Calculated properties

Formula	System	Method	Remark	Result
H-terminated Si(100)-(2×1), one H per dimer atom	etch step H2O2(g) → H2O (near the surface, with no covalent bond to it) + O (on the site's own Si and its neighbour Si), with the surface's Si-Si (the named bond) parted (the first reaction of H2O2 near the Si-Si dimer bond of (*Ge)(*Si)(*SiH)SiH; Ge in place of one of the site's Si neighbours), 1.18 nm² surface cell	rev-vdW-DF2//r2SCAN+rVV10	not checked against measurements	adsorption energy of the reactant in the initial state, negative when bound -0.21 eV; ΔE_rxn (separated reactants → product) -5.11 eV
fluorine-covered α-cristobalite SiO2(101) at 4.9 F atoms/nm²	etch step (*O)SiF3 + COF2(g) → *OCOF + SiF4(g) (COF2 breaking the last Si-O back bond; once the site has reacted with 2 HF), 1.63 nm² surface cell	HSE06-D3(BJ)//r2SCAN+rVV10 with a ωB97M-V cluster correction	not checked against measurements	energy of adsorption before reaction (negative = favourable) -0.37 eV; energy of the separated products relative to the separated reactants -0.01 eV; reaction energy from separated reactants to adsorbed products -0.29 eV